DFT results

C at the Σ3 (112)[11̄0] coherent twin boundary in bcc W, interstitial solute, areal density 1.36 nm⁻² by r2SCAN + Landauer transport (remark: this method missed its lab check on pure metals' clean boundaries; may not be converged) -> added area-specific resistance vs. the undoped boundary 0.024 fΩ m², AR 1.02 fΩ m², R̄ 46.1 %, conductance per area from the Landauer formula 0.4520 ×10¹⁵ S/m²
H at the Σ13 (510)[001] symmetric tilt grain boundary in fcc Cu, interstitial, 1.02 solute atoms per nm² by PBEsol + Landauer transport (remark: the same calculation in r2SCAN missed its lab check on pure metals' clean boundaries; may not be converged) -> added area-specific resistance vs. the undoped boundary 0.022 fΩ m², AR 0.134 fΩ m², R̄ 13.2 %, conductance per area from the Landauer formula 0.9837 ×10¹⁵ S/m²
manganese replacing aluminum at a Σ9 (221)/[11̄0] symmetrical tilt grain boundary in NiAl with the CsCl structure, with 4.06 solute atoms per square nanometre by PBEsol + Landauer transport (remark: the same calculation in r2SCAN missed its lab check on pure metals' clean boundaries; a lower structure may exist; the functionals differ widely on the added resistance; what a magnetic solute adds depends strongly on the functional; may not be converged) -> added area-specific resistance vs. the undoped boundary 0.14 fΩ m², AR 1.20 fΩ m², R̄ 56.2 %, conductance per area from the Landauer formula 0.4667 ×10¹⁵ S/m²
Cl at a (202̄1)[12̄10] STGB in hcp Ru, substitutional at Ru site, 4.18 solute atoms/nm² by r2SCAN + Landauer transport (remark: this method missed its lab check on pure metals' clean boundaries; the solute changed the boundary's structure; may not be converged) -> added area-specific resistance vs. the undoped boundary 0.236 fΩ m², AR 0.702 fΩ m², R̄ 51.3 %, conductance per area from the Landauer formula 0.7305 ×10¹⁵ S/m²
Cl solute at the Σ9 (114)[11̄0] STGB in fcc Rh, substitutional at Rh site, 0.82 solute atoms/nm² by r2SCAN + Landauer transport (remark: this method missed its lab check on pure metals' clean boundaries; may not be converged) -> added area-specific resistance vs. the undoped boundary 0.058 fΩ m², AR 0.468 fΩ m², R̄ 52.6 %, conductance per area from the Landauer formula 1.125 ×10¹⁵ S/m²
Ta at the Σ7 (321)[-111] symmetric tilt grain boundary in fcc Ir, substituting for Ir, 3.62 solute atoms per nm² by r2SCAN + Landauer transport (remark: this method missed its lab check on pure metals' clean boundaries; may not be converged) -> added area-specific resistance vs. the undoped boundary 0.107 fΩ m², AR 0.862 fΩ m², R̄ 63.4 %, conductance per area from the Landauer formula 0.7349 ×10¹⁵ S/m²
Σ7(321)[1̄11] symmetric tilt GB of CsCl-type RuAl with Ni replacing Ru, with 3.0 solute atoms per square nanometre by r2SCAN + Landauer transport (remark: this method missed its lab check on pure metals' clean boundaries; may not be converged) -> added area-specific resistance vs. the undoped boundary -0.22 fΩ m², AR 0.901 fΩ m², R̄ 55.2 %, conductance per area from the Landauer formula 0.6128 ×10¹⁵ S/m²
Sc at the Σ17 [001] (530) STGB in Mo (bcc), substitutional at Mo site, 1.15 solute atoms/nm² by PBEsol + Landauer transport (remark: the same calculation in r2SCAN missed its lab check on pure metals' clean boundaries; may not be converged) -> added area-specific resistance vs. the undoped boundary 0.052 fΩ m², AR 0.863 fΩ m², R̄ 51.6 %, conductance per area from the Landauer formula 0.5983 ×10¹⁵ S/m²